## Cl₄I₂K₂Te [I4/mmm]
LAK results
hole eff. mass (directional harmonic avg.): 0.903 mₑ

## C₃H₅AuClN [P2₁/m]
HLE17 results
hole eff. mass (directional harmonic avg.): 3.912 mₑ

## Rb₃S₄Ta [I4̄3m], on the lattice of Rb3TaSe4
GGA-PBEsol results
hole eff. mass (directional harmonic avg.): 1.678 mₑ

## C14H16N2Se6 [P-1], at 4 GPa
TM results
hole eff. mass (directional harmonic avg.): 2.183 mₑ